r2SCAN+rVV10 predicts that the reaction O-WF5* + H2O → O-WF4(OH)* + HF (co-reactant's ligand exchange; following O-H* + WF6 → O-WF5* + HF; the grafted W is bonded to one O of the surface) on α-cristobalite SiO2(101) with 4.9 single silanols per nm² (1.63 nm² cell) has a W-O distance at the transition state (a bond that the reaction forms) of 1.96 Å, a H-O distance at the transition state (a bond that the reaction forms) of 1.01 Å, a H-F distance at the transition state (a bond that the reaction forms) of 1.09 Å, a O-H distance at the transition state (a bond that the reaction breaks, shorter of two) of 1.26 Å, a O-H distance at the transition state (a bond that the reaction breaks, longer of two) of 1.59 Å and a W-F distance at the transition state (a bond that the reaction breaks) of 2.21 Å.